When an O atom (bonded to 2 In and 1 Ga; to 2 In, 1 Ga and 1 Zn without the defect; 2.56 Å from the defect) at interstitial H (charge -1; as H on metal; nearest metals Ga at 1.8 Å, In at 2.0 Å, Zn at 2.4 Å, In at 2.5 Å and Ga at 2.8 Å) in non-crystalline In–Ga–Zn oxide with [In]:[Ga]:[Zn] = 3:2:1 is calculated with LAK on r²SCAN geometries (remark: such values missed their lab check; a learned potential made the glass; usually not the lowest form at this charge; includes a lasting rearrangement of the glass), the quadrupole coupling C_Q of ¹⁷O is 2.98 MHz.

We ran r²SCAN+rVV10 with PBEsol's Born charges and ε∞ on rutile TiO2 with 2 Al for Ti and 1 O vacancy in 8 formula units (lowest arrangement found, (110) film at -2% biaxial strain, space group Cm, the ideal rutile cell's axes a ≤ b, single domain at 0 K and fixed strain) (remark: this method missed its lab check; undoped rutile TiO2 comes out much too soft) and found that its permittivity between fields of ±1 MV/cm (normal to the film) is 23.7, its polarization induced by 1 MV/cm (normal to the film, in the stiffer sense) is 1.96 μC/cm² and its energy density stored at 1 MV/cm (normal to the film, in the stiffer sense) is 0.97 J/cm³.

We ran HSE06 (partly with r²SCAN force constants) + T-matrix and Boltzmann transport on Ge substituting for B in c-BN (q = +1, defect density 1×10²⁰ cm⁻³, without phonon-carrier scattering) (remark: the same calculation in r2SCAN missed its lab check on dopants that give free carriers; the defect's scattering is probably a little low; from a small supercell, whose images affect the defect strongly) and found that its lattice thermal conductivity at 300 K (free paths limited by boundaries to 20 nm) is 58.2 W/(m K), its lattice thermal conductivity at 300 K (free paths limited by boundaries to 100 nm) is 142 W/(m K) and its lattice thermal conductivity at 300 K (free paths limited by boundaries to 1000 nm) is 242 W/(m K).

We ran optB88-vdW//rev-vdW-DF2 on BH2(a) → BH(a) + H(a) on the Mo(321) facet (remark: not checked against measurements) and found that its reaction energy (each species adsorbed separately) is -0.13 eV.

We ran r²SCAN on r²SCAN+rVV10 geometries on a surface Zn atom (bonded to 3 O, and to F of the adsorbate; 1.5 Å below the adsorbate-free surface's top heavy atom) beside intact adsorbed MoF6 on clean a-InGaZnO4 slab (at a coverage of 0.86/nm²) (remark: one small patch, and a learned potential made the glass; partly dissociated, with a bond stretched by over 18%; a bond of the surface opens) and found that its Bader charge of Zn (ground state) is 1.38 e and its Bader charge of Zn (with the core hole, counting its charge) is 1.98 e.

When GeCl4 adsorbed on Ir(111)-(2×2)-O with 0.25 ML O in fcc hollows (adsorbed as the whole molecule, 0.98 per square nanometre) is calculated with rev-vdW-DF2 (remark: not checked against measurements; at best metastable, as a reacted form is lower in r2SCAN+rVV10), the adsorption energy (negative if bound) is -0.66 eV.

We ran r²SCAN+rVV10 on monolayer SnS in the SnS-type structure (+2% strain in the ZZ direction, AC lattice constant fixed, relaxed from a polar geometry) (remark: not checked against measurements) and found that its shortest Sn-S distance (Sn with 5 neighbors) is 2.56 Å and its longest Sn-S distance (Sn with 5 neighbors) is 3.32 Å.

We ran DD-r²SCAN on Tc substituting for In in bixbyite In2O3 (#206) (charge-state-specific ground-state geometry) (remark: not checked against measurements) and found that its relaxation volume (charge +2, Fermi level at the valence band top) is -3.7 Å³ and its relaxation volume (charge +2, Fermi level at the conduction band bottom) is 7.7 Å³.

When HfCl4 adsorbed on a full inhibitor layer of aniline (bound by aniline → aniline*; 1.8 per nm²), less one molecule per cell, on clean (111) surface of platinum (1.67 nm² supercell) is calculated with optB88-vdW//r²SCAN+rVV10 (remark: not checked against measurements), the molecular adsorption energy (negative if bound) is -2.36 eV.

We ran transition-state theory on r²SCAN+rVV10 (no better than guessing on published processes) on the initial uptake of trichloro(cyclopentadienyl)hafnium after the inhibitor (dimethylamino)trimethylsilane (100 Pa; a full layer wherever it stays) on bare Cu(111) vs. a-HfO2 (6.7 OH/nm²) (p_precursor = 10 Pa) (remark: this method missed its lab check on sticking probabilities; first steps on ideal surfaces, not a film's selectivity; one patch of a glass that a learned potential made; the limits are for a further step that takes 1 s or no time; this approach missed its lab check on selectivity; uptake on HfO2 is rough) and found that its lower limit of log10 of the uptake rate on Cu(111) over that on HfO2 (150 °C) is 2.8, its lower limit of log10 of the uptake rate on Cu(111) over that on HfO2 (250 °C) is 0.0, its upper limit of log10 of the uptake rate on Cu(111) over that on HfO2 (150 °C) is 5.7 and its upper limit of log10 of the uptake rate on Cu(111) over that on HfO2 (250 °C) is 5.7.

We ran r²SCAN on a Pd interstitial in Si2Ti (#70) and found that its Bader charge of Pd is -2.10 e, its magnetic moment of Pd is 0.0 μB, its relaxation volume is 26.1 Å³, its shortest Pd-Si distance is 2.21 Å and its shortest Pd-Ti distance is 2.64 Å.

We ran transition-state theory on r²SCAN+rVV10 on the etch step (*Si)2(*SiH)GeH + HF(g) → (*Si)(*SiH)GeHF + *SiH (HF breaking the Ge-Si back bond) on Si0.5Ge0.5(100)-(2×1), with one H on each dimer atom (at a site where one Ge atom starts bonded to H at 1.54, Si at 2.40, Si at 2.41, Si at 2.44 Å, 1.22 nm² cell) (remark: this method missed its lab check on barriers; a lower path may exist; one random arrangement of the alloy) and found that its log10 of the rate of crossing the barrier in s⁻¹ (from the gas at 1 Torr, per free site, 25 °C) is -22.6, its log10 of the rate of crossing the barrier in s⁻¹ (from the gas at 1 Torr, per free site, 250 °C) is -11.5, its log10 of the rate of crossing the barrier in s⁻¹ (from the gas at 1 Torr, per free site, 600 °C) is -5.5, its log10 of the rate constant of crossing the barrier in s⁻¹ (from the adsorbed state, 25 °C) is -17.1 and its log10 of the rate constant of crossing the barrier in s⁻¹ (from the adsorbed state, 250 °C) is -4.6.

We ran r²SCAN+rVV10 on monoclinic HfO2, space group P21/c, with Lu on 6.25% and Nb on 6.25% of cation sites (fully relaxed, single Hf28Lu2Nb2O64 SQS) and found that its monoclinic angle is 99.2 degrees and its volume per cation site is 34.30 Å³.

When a Ta atom (in Cl4Ta; bonded to 4 Cl, and to Si of the surface) of reacted TaCl5 (split into Cl4Ta (on Si) and Cl (on Si)) on clean Si(100)-p(2×2) with buckled dimers (at a coverage of 0.85/nm²) is calculated with r²SCAN ΔSCF on r²SCAN+rVV10 geometries (remark: not checked against measurements; other products may be lower; less sure, as electrons probably drifted into a level that the hole pulls down; less sure for a transition metal in a compound), the core-level Ta 4f7/2 binding-energy shift (relative to Ta bonded to 5 Cl in gaseous TaCl5) is -3.66 eV and the final-state (screening) part of the Ta 4f7/2 shift (relative to Ta bonded to 5 Cl in gaseous TaCl5) is -2.86 eV.

We ran r²SCAN+rVV10 on the reaction O(surface) + Cl2(g) → 2 Cl(surface) + 1/2 O2(g) on initially clean bixbyite Y2O3(111) with 6.2 O atoms per nm² each replaced by 2 Cl (1.94 nm² surface cell) (remark: not checked against measurements; a rebuilt layer, which a real surface needn't reach) and found that its mean reaction energy (from zero up to this coverage) is -1.70 eV.

We ran HSE06 on interstitial Ta in wurtzite GaN (P63mc) (with the pure elements as reservoirs) (remark: a lower state may be missing; the guest may have taken a host atom's site; a hybrid suits this metal reservoir poorly; not checked against measurements) and found that its formation energy with Fermi level in mid gap is 6.15 eV, its most stable charge with Fermi level in mid gap is 3 e, its formation energy with Fermi level at valence band top (charge +3) is 1.33 eV and its formation energy with Fermi level at valence band top (charge +2) is 3.60 eV.

We ran r²SCAN+rVV10 on polar orthorhombic (Pca2_1) HfO2, Gd on 12.5% of cation sites, Ge on 6.25% of cation sites, compensating O vacancies on 3.12% of O sites (stress-free, one Hf26Gd4Ge2O62 SQS, monodomain, 1 = long axis, 3 = polarization direction with fluorite as the nonpolar reference) (remark: not checked against measurements) and found that its elastic constant C44 is 68 GPa, its elastic constant C55 is 64 GPa and its elastic constant C66 is 94 GPa.

When a freestanding [100]-oriented nanowire, 1.47 nm in diameter, of AlRu (#221) (38 atoms/cell, cell formula Al19Ru19, 300 K, I ∥ wire axis) is calculated with r²SCAN (remark: not checked against measurements; magnetic here, unlike the bulk, perhaps spuriously; functionals differ widely on its moments; the k-mesh may miscount a channel), the ballistic conductance is 21.3 G₀, the ballistic conductance per cross-sectional area is 0.977 ×10¹⁵ S/m², the ratio to the bulk's ballistic conductance per area is 0.771, the ratio to the bulk's conductivity (at the same constant relaxation time) is 0.587 and the share of the ballistic conductance in the majority spin channel is 47 %.

We ran rev-vdW-DF2 on r²SCAN+rVV10 geometries on one Mn atom on free-standing monolayer 1H-WS2 with two neighbouring empty S columns (remark: not checked against measurements; assumes that the spin changes freely) and found that its barrier to pass through the sheet from where it lands is 2.08 eV.

We ran RPBE//rev-vdW-DF2 on the reaction CH3CH2C(a) → CH3CHC(a) + H(a) on δ-Ni2Si(100), Ni termination, b < a < c axis convention (remark: not checked against measurements) and found that its reaction energy (each species adsorbed separately) is -0.07 eV.

We ran RPBE//rev-vdW-DF2 on the splitting of surface-bound HCOOH into surface-bound HCOO and one H adatom on Ru(0001) with C6H5C2H5 preadsorbed at an areal density of 1.3 nm⁻² (1.59 nm² cell, PhEt: ethylbenzene) (remark: any barrier to entering the layer is left out) and found that its energy of the transition state relative to the gas-phase reactant is 0.30 eV.

When the aqueous half-reaction [CrF2(H2O)4]⁺ + e⁻ ⇌ [CrF2(H2O)3] + H2O is calculated with LC-ωPBE-D3(BJ)/SMD//B3LYP-D4 with no outer waters and a literature proton hydration energy (remark: the same calculation in ωB97M-V/SMD missed its lab check; the method's mean absolute error on like measurements is 0.44 V), the standard reduction potential vs SHE is -0.37 V.

When the gas-phase EI fragmentation MoF2Cl3 + e⁻ → [MoFCl3]⁺ + F + 2e⁻ is calculated with CCSD(T)//ωB97X-D3(BJ) (remark: not checked against measurements; some of this molecule's thresholds have a large triples correction), the thermochemical threshold energy at 0 K is 12.48 eV.

We ran LDA on r²SCAN+rVV10 geometries on (001)-oriented polar orthorhombic Hf0.5Zr0.5O2 (space group Pca2_1) between short-circuited (110)-oriented tungsten electrodes (monodomain film of 8 cation planes, chemically ordered, abrupt contacts, mismatch taken up by straining the bcc W, cubic fluorite as the zero of P, top interface decorated with 1/6 extra O per cation in the topmost plane) (remark: not checked against measurements; such voltages were far off in lab checks, mostly with the wrong sign) and found that its built-in voltage (top electron barrier minus bottom, at zero displacement field) is -0.01 V.

When the gas-phase dissociation YMeCl2 → YCl2 + CH3 is calculated with PBE0-D3(BJ)//ωB97X-D3(BJ) (remark: not checked against measurements), the bond dissociation energy at 0 K is 2.82 eV.

When an isolated neutral H–Mn atom pair (lowest state found, referenced to the free atoms) is calculated with scalar-relativistic LDA (remark: not checked against measurements), the interaction energy (0.05 Å apart) is 5046.5 eV, the interaction energy (0.07 Å apart) is 3202.8 eV, the interaction energy (0.1 Å apart) is 1901.8 eV, the interaction energy (0.125 Å apart) is 1345.0 eV, the interaction energy (0.15 Å apart) is 1001.2 eV and the interaction energy (0.2 Å apart) is 607.2 eV.

When the decomposition of adsorbed Mo(HF)(NH)F5 to adsorbed Mo(NH)F5 and HF over the Mo/N-terminated (001) surface of β-Mo2N is calculated with harmonic transition-state theory on RPBE//rev-vdW-DF2 (remark: a bond is so stretched that an adsorbate may be little more than its pieces; only an estimate, as no saddle converged), the log10 of the forward rate constant in s⁻¹ (200 °C) is 12.2, the log10 of the forward rate constant in s⁻¹ (300 °C) is 12.2 and the log10 of the forward rate constant in s⁻¹ (400 °C) is 12.2.

When a vacancy of O next to a vacancy of Si in α-quartz SiO2 (P3221) (charge -1, spin 1/2, about C1 symmetry, nucleus: O with 1 Si at 1.59 Å, with the most spin) is calculated with HSE06, the isotropic ¹⁷O hyperfine coupling a is -63.5 MHz, the axial ¹⁷O hyperfine coupling b (A∥ = a + 2b) is -75.8 MHz, the quadrupole coupling eQVzz/h of ¹⁷O is -7.77 MHz, the field-gradient asymmetry η is 0.70, the net spin on the atom (in its Voronoi cell) is 0.491 electrons and the net s spin on the atom (in its PAW sphere) is 0.011 electrons.

When the gas-phase dissociative ionization e⁻ + Al(NEtMe2) → Al + NEtMe2⁺ + 2 e⁻ is calculated with B2GP-PLYP-D3(BJ)//ωB97X-D3(BJ) (remark: not checked against measurements), the thermochemical threshold energy at 0 K is 8.23 eV.

When the reaction iPrOH → OiPr* + H* (by O-H scission; iPrOH = isopropanol) on amorphous Al2O3 with 7.2 OH per nm² (1.11 nm² cell, gas at 10 Pa) is calculated with transition-state theory on r²SCAN+rVV10 (remark: this method missed its lab check on sticking probabilities; one patch of a glass that a learned potential made; the product can fall back, so it assumes a further step that takes 1 s; the product is barely a minimum; the slab has a lower form; with estimated vibrations), the log10 of the net rate per site in s⁻¹, ignoring competing reactions (150 °C) is -6.8, the log10 of the net rate per site in s⁻¹, ignoring competing reactions (250 °C) is -7.6, the log10 of the net rate per site in s⁻¹, ignoring competing reactions (350 °C) is -8.6 and the log10 of the net rate per site in s⁻¹, ignoring competing reactions (450 °C) is -9.3.

We ran r²SCAN on HSE06 geometries on Fe on Ti's site in rutile TiO2 (P42/mnm) (charge +1, spin 3/2, about C2v symmetry, nucleus: O with 1 Fe at 1.85 Å and 2 Ti at 1.98 to 2.07 Å, 1.85 Å from the atom with the most spin, mean of 4 alike) (remark: this charge is never the stable one; the ground state is unsure) and found that its quadrupole coupling eQVzz/h of ¹⁷O is -5.15 MHz and its net spin on the atom (in its Voronoi cell) is 0.078 electrons.

When an ordered monolayer of the thiol C2H6S (R-SH → RS* + ½ H2, R = ethyl) on pristine (111) facet of Au (5.49 × 10¹⁴ molecules/cm², 2 per cell) is calculated with rev-vdW-DF2 (remark: not checked against measurements; without the herringbone reconstruction), the work function of the uncoated surface is 5.48 eV.